First-principles data

crystal & symmetry & theory & remark & result \\
\hline
Al$_{2}$MgPt$_{9}$ & P$\bar{3}$m1, #164 & DFT (r2SCAN) & without LO-TO splitting & highest phonon wavenumber at q = 0 (without LO–TO splitting) 284 cm^-1 \\
LiHfRhGe & F-43m & DFT (r2SCAN) & doubtful: two programs disagree under PBEsol & harmonic mean of the directional hole effective masses 0.546 m₀ \\
AgAlSe$_{4}$Zn$_{2}$ & I$\bar{4}$2m, #121 & PET-OMAD-S (machine-learned potential) & - & stiffness matrix element C44 32.46 GPa; ν$_{VRH}$ 0.329; longitudinal wave speed c$_{L}$ in a polycrystal 4.230 km s⁻¹; polycrystalline shear wave velocity 2.135 km s⁻¹; Θ$_{D}$ (elastic) 249.8 K \\
In2Ga4Sb5P & Cm & AK13 & doubtful: the gap is so narrow that the bands may be inverted & harmonic mean of the directional hole effective masses 0.079 m₀ \\